DFT results

| Crystal | Functional | Shortest adsorbate-to-substrate Ti–N bond distance [Å] | Shortest Ti_ads–Ti_surf distance [Å] | Shortest adsorbate-to-substrate N–Ti bond distance [Å] | Length of the longest Ti-N bond within the adsorbed species [Å] | Length of the longest C-N bond within the adsorbed species [Å] |
|---|---|---|---|---|---|---|
| Ti(N(CH3)2)N adsorbed on N/Ti-terminated TiN(100) | rev-vdW-DF2 | 1.97 | 2.76 | 1.91 | 2.04 | 1.47 |